DFT results

| Compound | Symmetry | System | Method | Remark | Substitution energy [eV] |
|---|---|---|---|---|---|
| D019 Ti$_{3}$Al | - | point defect Pd$_{Al}$, 1-in-6 replacement | LDA | - | 0.44 |
| Pd2Ge | P31m | Al substituting for Ge (site 2 of 2), 1 in 9 | HSE06 | doubtful: it includes the strain energy of another functional's geometry | -0.81 |
| tetragonal Nb$_{7}$Au | P4/mmm, #123 | point defect Ti$_{Nb}$ (site 3 of 3), 1-in-28 replacement | SOGGA | - | -0.23 |
| hexagonal ScSe | P$\bar{6}$m2, #187 | point defect I$_{Se}$, 1-in-18 replacement | HSE06 | - | 1.86 |
| stannite Cu2CdSiTe4 | I-42m | Bi substituting for Cu, 1 in 8 | HSE06 | doubtful: it includes the strain energy of another functional's geometry | 3.48 |
| cubic MnRu$_{2}$As | Fm$\bar{3}$m, #225 | point defect Co$_{Ru}$, 1-in-16 replacement | SevenNet-l3i5 (machine-learned potential) | - | -0.01 |
| Cu2FeSiS4 | Pmn21 | Ge substituting for Si, 1 in 4 | r2SCAN | - | 0.91 |
| trigonal InGaAlAs$_{3}$ | P3m1, #156 | point defect Se$_{As}$ (next to 1 Al and 3 Ga), 1-in-12 replacement | HSE06 | doubtful: it includes the strain energy of another functional's geometry | 0.58 |
| PuH2 | Fm-3m | La substituting for Pu, 1 in 8 | LDA | not the ground state | -0.70 |
| MgZn2-type ScTc$_{2}$ | - | point defect Mg$_{Sc}$, 1-in-12 replacement | SCAN+rVV10 | doubtful: it includes the strain energy of another functional's geometry | 1.09 |
| rhombohedral Mo$_{3}$Co$_{3}$Al$_{2}$ | R32, #155 | point defect In$_{Al}$, 1-in-8 replacement | BEEF-vdW | doubtful: it includes the strain energy of another functional's geometry | 1.32 |
| PbSnSe2 | P-1 | P substituting for Se (next to 2 Pb and 4 Sn), 1 in 12 | HSE06 | doubtful: it includes the strain energy of another functional's geometry | 1.19 |
| orthorhombic MgCdZn$_{2}$Se$_{4}$ | Pmm2, #25 | point defect In$_{Mg}$, 1-in-4 replacement | r2SCAN | - | 2.65 |
| monoclinic In$_{6}$NPAs$_{4}$ | C2, #5 | point defect Cd$_{In}$ (site 3 of 3), 1-in-24 replacement | PET-OMat-S (machine-learned potential) | - | 0.59 |
| cubic Ca$_{6}$Ag$_{16}$N | Im$\bar{3}$m, #229 | point defect Cd$_{Ca}$, 1-in-12 replacement | PBEsol | - | 1.35 |
| orthorhombic Sr$_{2}$SnO$_{4}$ | Cmce, #64 | point defect Zr$_{Sr}$, 1-in-8 replacement | r2SCAN | - | 0.79 |
| trigonal Ca$_{3}$Al$_{3}$Si$_{2}$TaO$_{14}$ | P321, #150 | point defect Cd$_{Al}$, 1-in-9 replacement | MACE-MPA-0 (machine-learned potential) | - | 6.03 |
| tetragonal Sn$_{2}$TiO$_{4}$ | P4$_{2}$/mbc, #135 | point defect Tl$_{Sn}$, 1-in-8 replacement | PBEsol | - | 1.33 |
| ilmenite CdSnO$_{3}$ | R$\bar{3}$, #148 | point defect Hf$_{Sn}$, 1-in-8 replacement | HSE06 | - | -5.45 |
| orthorhombic Ba$_{4}$Au$_{3}$Zn | Pmm2, #25 | point defect Ga$_{Zn}$, 1-in-4 replacement | LDA | doubtful: it includes the strain energy of another functional's geometry | -0.68 |
| UV2 | Fd-3m | La substituting for U, 1 in 8 | PBEsol+SOC | - | 1.40 |
| tetragonal MgHfBi | I4/mmm, #139 | point defect Mo$_{Hf}$, 1-in-10 replacement | LDA | doubtful: it includes the strain energy of another functional's geometry | 1.29 |
| Ca8As5Se | I-4 | Bi substituting for As (site 1 of 2), 1 in 10 | PBEsol | - | 0.85 |
| tetragonal ordered Si$_{0.5}$Ge$_{0.1}$Sn$_{0.4}$ | I$\bar{4}$m2, #119 | point defect P$_{Si}$ (site 3 of 3), 1-in-15 replacement | r2SCAN+D3(BJ)-ATM | - | 0.29 |